Compound	Space group	System	Method	Remark	Result
hydroxyl-covered (0001) face of alpha-Al2O3 bearing 15.3 bridged OH groups per square nanometre	-	C atom (bonded to 3 H and C; one of 8 alike) of intact adsorbed Ti(OiPr)4, surface concentration Γ = 0.73 nm⁻²	r2SCAN ΔSCF on r2SCAN+rVV10 geometries	not checked against measurements	core-level C 1s binding-energy shift (relative to C bonded to 3 H and C in gaseous Ti(OiPr)4) -0.74 eV; initial-state part of the C 1s shift (relative to C bonded to 3 H and C in gaseous Ti(OiPr)4) 0.05 eV
complex of W(C2H5)Br4 with Al(C2H5)2Br formed when WBr5 and Al(C2H5)3 exchange ligands in the gas phase	-	multiplicity = 2	ωB97X-D3(BJ)	-	r(W–Br) of the scissile bond 2.68 Å; W–Br Mayer BO (bond cleaved in the reaction) 0.57; r(Al–C) of the scissile bond 3.60 Å; Al–C Mayer BO (bond cleaved in the reaction) 0.00; d(W–C) for the bond formed by the reaction 2.11 Å; bond order (Mayer) of the W–C bond formed on going from reactants to products 1.14
α-cristobalite SiO2(101) with 4.9 single silanols per nm²	-	reaction O-AlMe(OH)* + H2O → O-Al(OH)2* + CH4 (co-reactant's ligand exchange; following O-H* + AlMe3 → O-AlMe2* + CH4 and then O-AlMe2* + H2O → O-AlMe(OH)* + CH4; the grafted Al is bonded to one O and one OH of the surface), 1.63 nm² cell	transition-state theory on RPBE//r2SCAN+rVV10	r2SCAN+rVV10 missed its lab check on barriers	log10 surface reaction rate constant (s⁻¹, from the adsorbed state, 400 °C) 3.5
TiSi2(001) (Strukturbericht C54, clean surface)	-	surface Ti atom (bonded to 8 Si, and to Se of the adsorbate; level with the adsorbate-free surface's top heavy atom) beside intact adsorbed H2Se, surface concentration Γ = 0.64 nm⁻²	r2SCAN+rVV10	the thin slab distorts; the surface is metastable, as it has a lower form; at best metastable, as a reacted form is lower	shortest Ti–Si bond 2.55 Å; largest bond length d(Ti–Si) 2.89 Å; distance from surface Ti to the bonded Se atom of the adsorbate 2.72 Å
the gas-phase dissociative ionization e⁻ + B(CH2SiMe3)Cl2 → B(CH2SiMe3)Cl⁺ + Cl + 2 e⁻	-	-	CCSD(T)//ωB97X-D3(BJ)	not checked against measurements	thermochemical threshold E_th(0 K) 11.30 eV
adsorbed Cl on CH3-precovered (3.8 nm⁻²) Si-terminated PtSi(011) (cell axes ordered b < a < c)	-	slab cell with a surface area of 1.58 nm²	rev-vdW-DF2	-	smallest bond length between Cl of the adsorbate and Si of the surface 2.10 Å
oxygen vacancy (V_O) close to the interface between amorphous ZrO2 and amorphous SiO2	-	distance to interface 2 = 4.7 Å, in a-ZrO2, Zr coordination number 2	DFT (r2SCAN)	one site in one model; shallow levels aren't counted; includes a wider rearrangement of the stack; a lower structure may be missing	thermodynamically stable charge state with E_F at the valence band maximum of amorphous ZrO2 2 e; thermodynamically stable charge state for E_F at the a-ZrO2 CBM 0.00 e
bare (101) surface of anatase TiO2	-	Cl atom (bonded to Si, and to Ti of the surface) of intact adsorbed Si2Cl6, surface concentration Γ = 0.86 nm⁻²	HSE06 ΔSCF on r2SCAN+rVV10 geometries	not checked against measurements; at best metastable, as a reacted form is lower	Cl 2p3/2 BE shift (reference: Cl attached to Si in Si2Cl6 vapor) -0.45 eV
zinc-blende GaAs	F-43m	Na on Ga's site, charge -1, spin 1/2, about C3v symmetry, nucleus: As with 3 Ga at 2.44 Å and 1 Na at 2.68 Å, with the most spin	PBEsol on HSE06 geometries	rough, as it's sensitive to the k-mesh	eQV_zz/h at the ⁷⁵As nucleus -1.23 MHz
cubic TaC	Fm-3m	rhodium atom occupying a tantalum lattice site, rich limits from the elemental reference phases or the onset of spontaneous vacancy formation, neglecting secondary compound phases	PBEsol on r2SCAN geometries	not checked against measurements	solution energy of Rh under Ta-rich conditions, relative to bulk Rh 2.91 eV; solution energy of Rh under C-rich conditions, relative to bulk Rh 2.48 eV
cubic GaSb	F-43m	interstitial H at the Sb core of the 30° Shockley partial, Burgers vector 1/6⟨112⟩, line along ⟨110⟩, glide plane (111), core structure: glide set, with its core atoms paired along the line, one defect per 17.3 Å of line	DFT (r2SCAN)	this method missed its lab check in Si; includes the potential of a charged line, which depends on the cell	E_b to the dislocation (E_b > 0 attractive), E_F at midgap, q_core = -1, q_bulk = +1 0.95 eV; segregation energy to the dislocation for charge state -1, sign chosen so that positive means attraction 1.15 eV
monoclinic ZrO2	-	platinum atom occupying a zirconium lattice site, total magnetic moment 2 μB for q = +2 and 1 μB for q = +1	DFT (r2SCAN)	the same atoms are lower as another defect; one charge would lose its carrier to a band; the host also self-traps holes; such energies were too low in their lab check	Franck-Condon photoionization energy for hole release from charge +2 0.41 eV
RuSi	Pm-3m	Na migration by the vacancy mechanism, on Si's site, paired with a vacancy of Si, rich limits set by the pure elements or spontaneous vacancies, ignoring other compounds	PBEsol on r2SCAN geometries	the same calculation in r2SCAN missed its lab check; may not be converged with the cell's size; diffusion in real samples may be far faster	activation energy of diffusion with equilibrium vacancies, Ru-rich 2.64 eV; activation energy of diffusion with equilibrium vacancies, Si-rich 3.56 eV
a-InGaZnO4 (6.9 OH/nm²)	-	band of the Ga-O stretch of O bonded to three Ga and Zn (mixed with the Zn-O stretch of O bonded to three Ga and Zn; one mode per cell) at the reacting site before the step O-GaMe2* + H2O → O-GaMe(OH)* + CH4 (earlier: GaMe3 binds at O-H and loses Me as CH4), 1.2 nm² per periodic cell	r2SCAN+rVV10	not checked against measurements; one small patch, and a learned potential made the glass; less sure, as it couples to atoms that were held	infrared band strength per cell for out-of-plane polarisation 1.2 km/mol
zircon-type HfSiO4	-	phosphorus atom occupying a silicon lattice site neighboring an yttrium atom occupying a hafnium lattice site, charge -1, spin 1/2, about C1 symmetry, nucleus: Y with 8 O at 2.22 to 2.41 Å, part of the defect, 3.79 Å from the atom with the most spin	PBEsol on HSE06 geometries	this charge is never the stable one; the isotropic part lacks core polarization	isotropic hyperfine constant a of yttrium-89 -1.37 MHz; axial component b of the ⁸⁹Y hyperfine tensor (where A∥ = a + 2b) -0.13 MHz
aqueous [Pt(CH2N5)2(H2O)2] complex	-	square planar, singlet, ligand bound by 2 ring N; ligand, in any protonation state: 5-aminotetrazolate	B3LYP-D4/C-PCM with no outer waters	-	highest harmonic frequency 3742 cm-1
film of ZrO2 on SiO2-covered Si(001)	-	Si dangling bond (backed by two Si and one O) (charge -1; 0.1 Å into the Si from the Si/SiO2 interface at the channel's lower face; nearest its centre are Si at 0.0 Å, O at 1.7 Å and Si at 2.4 Å) in a stack	PBEsol on HSE06 geometries	atoms' shifts narrowly missed their lab check; one small model of the interface	O 1s ΔBE due to the defect (initial state, single atom, r = 4.4 Å from the defect centre) -0.24 eV
Ir(111), with a quarter layer of O in fcc hollows (2×2)	-	band of the C-C stretch of CH bonded to two C, Ir and Pt (mixed with the C-C stretch of CH bonded to two C and Pt; bend of CH bonded to two C, Ir and Pt; one mode per cell) at the reacting site after the step Pt(MeCp)Me3 → C9H15Pt* + H* (Pt(MeCp)Me3 dissociates at a C-H bond of the ring's methyl), 1.0 nm² cell	r2SCAN+rVV10	not checked against measurements; the product may have lower forms	infrared band strength per cell for out-of-plane polarisation 1.0 km/mol
the intermediate in the aqueous cleavage of the Hf-N bond of HfF3-NH2 (a cluster model of the oxidised surface of a nitride of Hf) by HF with H3O⁺	-	3 further explicit waters, etchant at 1 mol/L, its parts already together, a path on which the metal first binds the new group; at this point: with the bond whole and a new group other than water on the metal	B3LYP-D4/C-PCM	-	Hf(central)–N(leaving) bond length 2.347 Å; length of the new Hf-O bond 2.228 Å; ∠(new bond, bond to LG) 87 deg
4H-SiC(0001) surface with every top Si atom bearing one H, once 3.1 HCl/nm² have been adsorbed	-	0.98 nm² slab cell	r2SCAN+rVV10	a rebuilt layer, which a real surface needn't reach; from a provisional projection; on the hexagonally stacked one of this polytype's two terraces	mean ICOHP in the unmodified structure for the back bonds to Si that remain intact when surface C binds 2 added H and is lifted -7.02 eV; post-modification average ICOHP of the intact back-bonds to Si from a raised surface C coordinated to 2 added H -7.34 eV
amorphous In-Zn-O with In:Zn = 2:1	-	O atom (bonded to 3 In and 1 Zn at 2.00 to 2.32 Å), no defects, quench #7	LAK on r2SCAN geometries	such values missed their lab check; a learned potential made the glass	C_Q(¹⁷O) -2.87 MHz
amorphous 2:3:1 indium-gallium-zinc oxide	-	mean spectrum of 8 random O atoms, melt-quench model no. 3, without defects, 1 eV smearing, energy calibration from the experimental ZnO peak position	r2SCAN with a full core hole	such values missed their lab check; a learned potential made the glass	E_onset (O K-edge, σ = 0.25 Mb) 532.03 eV; O K-edge absorption centroid position in the 528–548 eV window 538.62 eV; energy position of peak 1 of 2 in the O K-edge X-ray absorption near-edge structure 534.0 eV; hν at the 2nd of 2 O K-edge absorption maxima 537.4 eV
the product complex of the gas-phase abstraction Ti(CH3)2Cp2 + O → Ti(CH2)(CH3)Cp2 + OH	-	triplet	ωB97X-D3(BJ)	-	r(C–H) of the scissile bond 2.06 Å; C–H Mayer BO (bond cleaved in the reaction) 0.11; d(O–H) for the bond formed by the reaction 0.99 Å; bond order (Mayer) of the O–H bond formed on going from reactants to products 0.90
amorphous In-Ga-O with In:Ga = 1:5	-	O atom (bonded to 1 In and 2 Ga; 2.80 Å from the defect) at interstitial H (charge -1; as H on metal; nearest metals Ga at 1.6 Å, Ga at 2.9 Å, In at 3.4 Å, In at 3.4 Å and Ga at 3.5 Å)	DFT (r2SCAN)	not checked against measurements; a learned potential made the glass; usually not the lowest form at this charge; without the cell's charged background, about 0.2 eV higher per unit of positive charge; with the core hole its sign may differ	initial-state chemical shift of the O 1s binding energy from its mean in the defect-free film -0.03 eV; initial-state O 1s core-level binding energy shift relative to the same atom in the defect-free structure 0.01 eV
ligand substitution [Zr(OH)2(H2O)6]²⁺ + C10H16N2O8 ⇄ [Zr(C10H14N2O8)(H2O)2]²⁺ + 6 H2O in aqueous medium	-	ligand, in any protonation state: ethylenediaminetetraacetate	ωB97M-V/SMD//B3LYP-D4 with no outer waters	not checked against measurements, and ωB97M-V/SMD's mean absolute error on binding constants is 9.3 log units	log K value for the reaction at 25 °C 21.7; standard Gibbs energy of reaction (Δ_rG°) at 25 °C -123.9 kJ/mol
β-phase Si3N4 (0001) surface with areal densities of 6.0 NH2/nm² and 6.0 NH/nm²	-	band of the antisymmetric Si-N stretch of NH bonded to two Si (2 modes per cell) at the reacting site before the step N-H* + MoCl5 → N-MoCl4* + HCl, 1.5 nm² per periodic cell	r2SCAN+rVV10	not checked against measurements; less sure, as it couples to atoms that were held	infrared band strength per cell for out-of-plane polarisation 6.7 km/mol
clean GaN(10-10) surface	-	F atom (bonded to Mo; F-Mo 1.82 Å; one of 2 alike) of intact adsorbed MoF6, surface concentration Γ = 1.01 nm⁻²	r2SCAN on r2SCAN+rVV10 geometries	-	Bader atomic charge q(F) in the electronic ground state -0.53 e
extra Co atom in phosphosilicate glass with one P to eight Si	-	total cell charge -1, mean over cells of the lowest-energy site	DFT (r2SCAN)	the glass is a bond-switching model	net Bader charge of Co 0.76 e; total magnetisation 2 Bohr magnetons
hexagonal CdSe	P6_3mc	B4 structure, tensile axis ∥ [2-1-10], uniaxial stress state	RPBE	-	Cauchy stress at 30% tensile strain 4.97 GPa
one N2 molecule on free-standing monolayer H-phase MoS2 with a seven-atom vacancy of one Mo and its six S neighbours	-	-	r2SCAN+rVV10	r2SCAN+rVV10 missed its lab check on the few such cases measured; the molecule can also react with the sheet	physisorption energy E_phys (negative if exothermic) -0.133 eV
dissociation of adsorbed Al(CH3)2Cl into adsorbed Al(CH3)2 and Cl on Al/Rh-terminated RhAl(110) with 15.8 preadsorbed Al atoms per nm²	-	slab cell with a surface area of 1.01 nm²	harmonic transition-state theory on rev-vdW-DF2	this method missed its lab check on clean surfaces' barriers; the surface itself rearranges; may be too fast, as any rise to the separated fragments isn't counted	log10 of the forward rate coefficient in s⁻¹ at 200 °C 10.5; log10 of the forward rate coefficient in s⁻¹ at 300 °C 11.0; log10 of the forward rate coefficient in s⁻¹ at 400 °C 11.3; log10 of the reactive sticking probability at 300 °C 0.0
amorphous 3:2:1 indium-gallium-zinc oxide	-	O atom (bonded to 2 In, 1 Ga and 1 Zn at 1.98 to 2.11 Å), no defects, quench #8	r2SCAN with semicore states	such values missed their lab check; a learned potential made the glass	C_Q(¹⁷O) 4.29 MHz